DFT results

[r2SCAN+rVV10] BaGeTeO6 (space group P312): density = 5.50 g/cm³, energy above competing phases = -53 meV/atom, cohesive energy = 4.88 eV/atom
[r2SCAN] Mo₃N₂ (space group R3̄m, No. 166): density = 9.36 g/cm³, energy above competing phases = 15 meV/atom, cohesive energy = 5.71 eV/atom, states at Fermi level = 0.51 per eV per atom
[r2SCAN] Mn₃PtN antiperovskite: density = 9.77 g/cm³, energy above competing phases = -45 meV/atom, cohesive energy = 4.69 eV/atom, states at Fermi level = 0.35 per eV per atom
[r2SCAN] HfZrO4 (space group P-1): density = 7.93 g/cm³, energy above competing phases = 1 meV/atom, cohesive energy = 7.68 eV/atom